First-principles data

Q: What does TASK give for P_In near the interface of pseudomorphic In₀.₅Ga₀.₅As on InP(001) (1.0 Å into the InP from interface 1, at a site bonded to 2 As + 2 P) (remark: one site in one model; shallow levels aren't counted)?
A: The equilibrium charge state with EF = E_VBM of In₀.₅Ga₀.₅As is 2 e and the equilibrium charge state with EF at the conduction band edge of In₀.₅Ga₀.₅As is 0.00 e.